DFT results

Pd_Se in free-standing monolayer 2H-MoSe₂
functional: rev-vdW-DF2
remark: not checked against measurements
formation energy when neutral (from fcc Pd and solid Se): 2.44 eV

substitutional nitrogen on the sulfur sublattice of a suspended 2H-WS₂ monolayer at 2% compressive biaxial strain
functional: r2SCAN+rVV10
remark: not checked against measurements
E_form (neutral) relative to the isolated N₂ molecule and α-S: 1.54 eV

vanadium on Se's site in free-standing monolayer 2H-WSe2
functional: hybrid DFT (HSE06)
remark: a hybrid suits the metal reservoir poorly; not checked against measurements
formation energy when neutral (from bcc V and solid Se): 3.28 eV

N-site CH substitutional in a freestanding hexagonal BN sheet
functional: rev-vdW-DF2
remark: not checked against measurements
formation energy when neutral (from graphite, H2 gas and N2 gas): 2.75 eV

free-standing InSe monolayer with Si at the In site
functional: r2SCAN+rVV10
remark: depends on the cell's size; a lower bound, as the guest's own compounds aren't counted; not checked against measurements
formation energy at q = 0 under indium-rich conditions with diamond-cubic silicon as the Si source: 1.89 eV
formation energy at q = 0 under selenium-rich conditions with diamond-cubic silicon as the Si source: 0.69 eV

Mo substituting for Hf in free-standing monolayer 1T-HfSe₂
functional: r2SCAN+rVV10
remark: depends on the cell's size; a lower bound, as the guest's own compounds aren't counted; not checked against measurements
formation energy of the neutral defect, Hf-rich, relative to body-centred cubic Mo: 3.71 eV
formation energy of the neutral defect, Se-rich, relative to body-centred cubic Mo: -0.69 eV

Au adatom on free-standing monolayer 2H-MoS₂
functional: hybrid DFT (HSE06)
remark: not checked against measurements
zero-charge defect formation energy, bulk fcc gold reservoir: 2.47 eV

Hf substituting for Zr in free-standing monolayer 1T-ZrS₂
functional: r2SCAN+rVV10
remark: a lower bound, as the guest's own compounds aren't counted; not checked against measurements
zero-charge defect formation energy, zirconium-rich growth conditions, bulk hcp Hf as reference phase: -0.01 eV
zero-charge defect formation energy, sulfur-rich growth conditions, bulk hcp Hf as reference phase: -5.20 eV

Sb substituting for Sn in free-standing monolayer 1T-SnSe₂
functional: rev-vdW-DF2
remark: not checked against measurements
E_form of the neutral defect relative to elemental solid Sb and α-Sn: 0.71 eV

Au adatom on free-standing monolayer 2H-MoTe₂
functional: rev-vdW-DF2
remark: not checked against measurements
zero-charge defect formation energy, bulk fcc gold reservoir: 2.10 eV

Se site substituted by O₂ in free-standing 2D 1T-PtSe₂
functional: r2SCAN+rVV10
remark: depends on the cell's size; a lower bound, as the guest's own compounds aren't counted; not checked against measurements
neutral-state formation energy, Pt-rich, relative to O₂ gas for O: -0.91 eV
neutral-state formation energy, Se-rich, relative to O₂ gas for O: -0.38 eV

a vacancy of Te beside a vacancy of Te across the layer in free-standing monolayer 2H-WTe2
functional: hybrid DFT (HSE06)
remark: not checked against measurements
E^f[X^0] with μ_Te fixed at bulk elemental Te: 4.10 eV
formation energy in charge state 0 with the chemical potentials at the W-rich limit: 3.71 eV
formation energy in charge state 0 with the chemical potentials at the Te-rich limit: 4.10 eV

Cl on O's site in free-standing monolayer SnO
functional: r2SCAN+rVV10
remark: the same atoms are lower as another defect; a lower bound, as the guest's own compounds aren't counted; not checked against measurements
neutral-state formation energy, Sn-rich, relative to Cl₂ gas for Cl: 0.26 eV
neutral-state formation energy, O-rich, relative to Cl₂ gas for Cl: 2.89 eV

free-standing GaS monolayer with Si at the Ga site
functional: r2SCAN+rVV10
remark: not checked against measurements
formation energy when neutral (from diamond-structure Si and solid Ga): 2.03 eV

Ge substituting for S in free-standing monolayer 1T-HfS₂
functional: r2SCAN+rVV10
remark: not checked against measurements
formation energy when neutral (from diamond-structure Ge and α-S): 4.77 eV

free-standing WSi₂N₄ monolayer with Sn at the Si site
functional: hybrid DFT (HSE06)
remark: not checked against measurements
formation energy when neutral (from α-Sn and diamond-structure Si): 4.37 eV